## Co6Zn2CN (space group P4/mmm)
r2SCAN results
free-carrier plasma frequency: 3.28 eV
rms Fermi velocity ⟨v_F²⟩^(1/2): 2.89 ×10⁵ m/s
ρ0 × λ: 15.0 ×10⁻¹⁶ Ω m²
minimum plasma frequency: 3.11 eV
highest plasma frequency ωp in any direction: 3.36 eV
ρ × λ (best axis): 14.3 ×10⁻¹⁶ Ω m²